α-cristobalite SiO₂(101) with a single-silanol density of 4.9 nm⁻², band of the bend of OH bonded to Si (the higher in wavenumber of 2 such; one mode per cell) at the reacting site after the step Ru(chd)(CO)3 → Ru(chd)(CO)2* + CO (chd = 1,3-cyclohexadiene), A_cell = 1.6 nm² by rev-vdW-DF2 (remark: not checked against measurements; the product may have lower forms) => absolute IR intensity A per cell (E-field perpendicular to the surface) 1.5 km/mol